With r2SCAN, we obtain for ZrSi2 (P2_1/m) a bulk elastic modulus of 129 GPa. With SevenNet-l3i5 (machine-learned potential), we obtain for Ga4AlAs4Sb (R3m) a bulk elastic modulus of 57 GPa. With PBEsol, we obtain for Nb3CN2 (P2_1) (remark: doubtful: it relaxed to a cell whose proportions differ from the given one's by over 8%) a bulk elastic modulus of 331 GPa. Calculations on Ga6AsN5 (P31m) with PBEsol yield a bulk elastic modulus of 154 GPa. With PET-OMat-S+D3(BJ) (machine-learned potential), we obtain for ordered SnS0.25Se1.75 (Cm) a bulk elastic modulus of 36 GPa. Calculations on ordered AgCl0.5I0.5 (I-42d) with r2SCAN yield a bulk elastic modulus of 31 GPa. With PET-OMAD-S (machine-learned potential), we obtain for Ag3GaAl2 (Pmmn) a bulk elastic modulus of 96 GPa. Calculations on Mo2SSe2Te (C2/m) with PET-MAD-S 1.6+D3(BJ) (machine-learned potential) yield a bulk elastic modulus of 39 GPa. Calculations on V4NiGa (Cmmm) with SevenNet-0 (machine-learned potential) yield a bulk elastic modulus of 190 GPa. Calculations on Pd2Au3In8 (Cmmm) with PET-OMat-S (machine-learned potential) yield a bulk elastic modulus of 68 GPa. With PBEsol, we obtain for Ag2HgGeS2Te2 (C2) a bulk elastic modulus of 46 GPa. Calculations on BaRa3F8 (Pm-3m) with r2SCAN yield a bulk elastic modulus of 57 GPa. With SevenNet-0+D3(BJ) (machine-learned potential), we obtain for Ga2AlInSe6 (Cm) a bulk elastic modulus of 35 GPa. Calculations on Pb3SnO6 (R-3) with MACE-MPA-0 (machine-learned potential) yield a bulk elastic modulus of 93 GPa. With PET-OMat-S (machine-learned potential), we obtain for CoGa2 (Cmcm) a bulk elastic modulus of 125 GPa. With HSE06, we obtain for BaMnIn3 (Pm-3m) (remark: doubtful) a bulk elastic modulus of 9 GPa.